face-centred cubic iridium (111) surface carrying one sulfur adatom per surface cell, slab supercell with a 102 Å² surface area per side; LAK + Boltzmann transport (remark: the same calculation in r2SCAN missed its lab check); diffuseness 1 - p of electron scattering (share of drift momentum lost, 0 if specular): 0.709; added resistivity times thickness per surface of a thick film: 4.19 μΩ cm nm; diffuse-scattering cross-section per defect: 23.6 Å²; rise in resistivity times thickness over the clean surface's, scaled to one defect per nm²: 1.40 μΩ cm nm
CsCl-type NiAl(110) with one adsorbed Cl atom per cell, 93 Å² surface cell; PBEsol + Boltzmann transport (remark: the same calculation in r2SCAN missed its lab check on pure metals); diffuseness 1 - p of electron scattering (share of drift momentum lost, 0 if specular): 0.406; added resistivity times thickness per surface of a thick film (averaged over current directions): 5.59 μΩ cm nm; added resistivity times thickness per surface of a thick film (current along [001]): 5.02 μΩ cm nm; added resistivity times thickness per surface of a thick film (current along [1-10]): 6.14 μΩ cm nm; diffuse-scattering cross-section per defect: 19.9 Å²; rise in resistivity times thickness over the clean surface's, scaled to one defect per nm²: 2.73 μΩ cm nm